DFT results

r2SCAN+rVV10 gives α-PbO2-type TiO2 with 1 Mg for Ti and 1 W for Ti in 16 formula units (lowest arrangement found, stress-free) (remark: this method missed its lab check; these methods wrongly put other TiO2 phases below rutile; the α-PbO2-type cell's phonons weren't tested) an energy with the rutile phase taken as zero of -8.4 meV per formula unit.
HSE06 on r2SCAN+rVV10 geometries predicts that anatase TiO2 with 1 Sc for Ti and 1 Sb for Ti in 16 formula units (lowest arrangement found, stress-free) (remark: the same calculation in r2SCAN+rVV10 missed its lab check; these methods wrongly put other TiO2 phases below rutile) has an energy with the rutile phase taken as zero of -69.6 meV per formula unit.
LDA predicts that α-PbO2-type TiO2 with 4 V for Ti and 1 Ti vacancy in 12 formula units (minimum-energy configuration among those examined, at zero applied stress) (remark: the same calculation in r2SCAN+rVV10 missed its lab check; these methods wrongly put other TiO2 phases below rutile; the α-PbO2-type cell's phonons weren't tested) has an energy with the rutile phase taken as zero of -20.6 meV per formula unit.
LDA predicts that anatase TiO₂:Ta,Li (3 Ta and 1 Li at Ti sites, 16-formula-unit cell) (minimum-energy configuration among those examined, at zero applied stress) (remark: the same calculation in r2SCAN+rVV10 missed its lab check; the rutile cell can't hold a distortion that may lower it; these methods wrongly put other TiO2 phases below rutile) has an energy with the rutile phase taken as zero of -4.3 meV per formula unit.
r2SCAN+rVV10 predicts that anatase TiO2 with 4 Zn for Ti and 8 Ta for Ti in 12 formula units (lowest arrangement found, stress-free) (remark: this method missed its lab check; these methods wrongly put other TiO2 phases below rutile) has an energy with the rutile phase taken as zero of 137.0 meV per formula unit.
HSE06 on r2SCAN+rVV10 geometries gives anatase TiO2 with 1 Be for Ti and 2 Sb for Ti in 16 formula units (lowest arrangement found, stress-free) (remark: the same calculation in r2SCAN+rVV10 missed its lab check; the rutile cell is partly reconstructed; the rutile cell can't hold a distortion that may lower it; these methods wrongly put other TiO2 phases below rutile) an energy with the rutile phase taken as zero of -19.7 meV per formula unit.